Computed values

crystal, space group, case, theory, electron effective mass m* [mₑ]
Ga3Al3Sb2PAs3, Cm, +1.5% uniaxial strain along [100], SCAN, 0.22
CdI2-type silicon disulfide, -, at a pressure of 2 GPa, rev-vdW-DF2, 0.35
Mg2PbSe2Te, "Immm, no. 71", -, r2SCAN, 0.32
AgScSe2 (silver scandium selenide), "P3m1, no. 156", -, r2SCAN, 0.89
Y2SeO6, I-42m, -, r2SCAN, 0.73
BeZn3Se4 (beryllium zinc selenide), "P-43m, no. 215", "+3% [001] uniaxial strain, lateral dimensions fixed", HSE06, 0.15
zincblende beryllium sulfide, -, +0.75% equibiaxial strain in (111), WC, 0.36
SnSiO4, P312, -1.5% biaxial strain in the (0001) plane, mBJ, 0.86